Crystal; Symmetry; System; Method; Remark; Result
Co3Ga4; R-3m; (0001) surface, 6.4 Å film; r²SCAN+rVV10; -; surface energy 1.79 J/m²
AgNCO; R-3; -; vdW-DF-cx; -; "calculated widest gap near the Fermi level 2.962 eV; calculated gap between filled and empty levels 2.962 eV"
Y4Co4Ga; C2/m; neutral V_Y (14-fold site), 27-atom cell, from the pure elements; DFT-r2SCAN; doubtful; defect formation energy 1.21 eV
CaMgAuAl (110); C2/m; 8.1 Å film; DFT (LDA); -; work function 4.06 eV